r²SCAN+rVV10 predicts that CrTiF6 in R-3 has a D_calc of 3.72 g/cm3, an E_hull (compound itself excluded from the hull) of -5 meV per atom and a cohesive energy of 5.15 eV/atom.
r²SCAN+D4 predicts that C4H4N2Br2 in P-1 has a D_calc of 2.47 g/cm3 and an E_hull (compound itself excluded from the hull) of 331 meV per atom.
r²SCAN+U predicts that LiFeRhO4 in Imma has a D_calc of 5.31 g/cm3 and a DOS at the Fermi level of 0.394 per eV per atom.
DFT (r2SCAN) gives EuRb3O3 in C2/m a D_calc of 4.47 g/cm3 and a cohesive energy of 3.65 eV/atom.
r²SCAN+rVV10 gives Cu2SrO2 in I41/amd a D_calc of 5.71 g/cm3 and a cohesive energy of 4.73 eV/atom. Experiment gives Cu2SrO2 (I41/amd) a density of 5.54 g/cm³ (single crystal, X-ray density, X-ray diffraction).
r²SCAN+U gives Mn2BaF6 in C2/m a D_calc of 3.87 g/cm3 and an E_hull (compound itself excluded from the hull) of 35 meV per atom.
DFT (r2SCAN) gives Co3ScB2 in P6/mmm a D_calc of 6.68 g/cm3, an E_hull (compound itself excluded from the hull) of 7 meV per atom, a cohesive energy of 5.56 eV/atom and a DOS at the Fermi level of 0.33 per eV per atom.
DFT (PBE) gives PdCuAsS2 in Cmc21 a D_calc of 5.69 g/cm3, an E_hull (compound itself excluded from the hull) of -7 meV per atom, a cohesive energy of 3.57 eV/atom and a DOS at the Fermi level of 0.40 per eV per atom.
DFT (r2SCAN) gives Pb2IrLu5 in Cmcm a D_calc of 12.17 g/cm3, an E_hull (compound itself excluded from the hull) of 22 meV per atom, a cohesive energy of 4.99 eV/atom and a DOS at the Fermi level of 0.78 per eV per atom.
DFT (r2SCAN) gives AlLiK2H6 in R-3m a D_calc of 1.62 g/cm3, an E_hull (compound itself excluded from the hull) of -21 meV per atom and a cohesive energy of 2.46 eV/atom. In the lab, it shows a density of 1.571 g/cm³.
DFT (PBE) gives MgSrSi in P4/nmm a D_calc of 2.99 g/cm3, an E_hull (compound itself excluded from the hull) of -78 meV per atom, a cohesive energy of 2.96 eV/atom and a DOS at the Fermi level of 0.06 per eV per atom.
r²SCAN+rVV10 predicts that Ta4C3O2 in R-3m has a D_calc of 12.85 g/cm3, a cohesive energy of 8.22 eV/atom and a DOS at the Fermi level of 0.02 per eV per atom.
optB86b-vdW gives ZrIn2I6 in I4/m a D_calc of 5.17 g/cm3 and an E_hull (compound itself excluded from the hull) of 26 meV per atom.
DFT (r2SCAN) predicts that Li2PdC2 in P-3m1 has a D_calc of 3.65 g/cm3, an E_hull (compound itself excluded from the hull) of 78 meV per atom and a cohesive energy of 4.62 eV/atom.
DFT (r2SCAN) predicts that CoCaC in P42/mmc has a D_calc of 3.77 g/cm3, an E_hull (compound itself excluded from the hull) of 232 meV per atom, a cohesive energy of 4.73 eV/atom and a DOS at the Fermi level of 0.03 per eV per atom.
DFT (PBE) gives Tm2Au5 in C2/m a D_calc of 15.65 g/cm3, an E_hull (compound itself excluded from the hull) of 44 meV per atom and a DOS at the Fermi level of 0.34 per eV per atom.